Computed values

- the reaction Ir(hfac)(CO)2* → Ir(CO)2* + hfac* on Ir(111) precovered with 11.2 Al per nm², 1.61 nm² cell, hfac: hexafluoroacetylacetonate: harmonic transition-state theory on rev-vdW-DF2 (remark: this method missed its lab check on clean surfaces' barriers; the surface itself rearranges; it may split as it lands; the search may have missed a lower arrangement of the layer; the saddle is mainly another motion than the bond's breaking; may be too fast, as any rise to the separated fragments isn't counted; further bonds break past the saddle) log10 of the forward rate constant in s⁻¹ (200 °C) 11.0, log10 of the forward rate constant in s⁻¹ (300 °C) 11.3, log10 of the forward rate constant in s⁻¹ (400 °C) 11.5
- dissociation of adsorbed HCOOH into adsorbed HCO and adsorbed OH on Ru(0001) bearing 1.3 1,3-cyclohexadiene molecules per nm², 1.59 nm² cell, chd: 1,3-cyclohexadiene: harmonic transition-state theory on optB88-vdW//rev-vdW-DF2 (remark: the same calculation in rev-vdW-DF2 missed its lab check on clean surfaces' barriers; the search may have missed a lower arrangement of the layer) log10 of the forward rate constant in s⁻¹ (200 °C) 10.9, log10 of the forward rate constant in s⁻¹ (300 °C) 11.1, log10 of the forward rate constant in s⁻¹ (400 °C) 11.3
- elementary step Al(CH2CHCH2)Cl* + * → Al(CH2CHCH2)* + Cl* on Ni2Al3(10-11) with Al termination: harmonic transition-state theory on rev-vdW-DF2 (remark: this method missed its lab check on barriers) log10 of the forward rate constant in s⁻¹ (200 °C) 10.4, log10 of the forward rate constant in s⁻¹ (300 °C) 10.8, log10 of the forward rate constant in s⁻¹ (400 °C) 11.0, log10 of the backward rate constant in s⁻¹ (300 °C, per site at unit coverages) 10.3
- reaction Mo((CH3)3CN)2(N(CH3)2)2* → Mo((CH3)3CN)(N(CH3)2)2* + (CH3)3CN* on Mo(321) precovered with 7.8 O per nm², supercell area of 1.67 nm²: harmonic transition-state theory on optB88-vdW//rev-vdW-DF2 (remark: the same calculation in rev-vdW-DF2 missed its lab check on clean surfaces' barriers; the layer rearranges into a higher form than its reference, and a lower one may exist; it may split as it lands; may be too fast, as any rise to the separated fragments isn't counted) log10 of the forward rate constant in s⁻¹ (200 °C) 8.7, log10 of the forward rate constant in s⁻¹ (300 °C) 9.6, log10 of the forward rate constant in s⁻¹ (400 °C) 10.3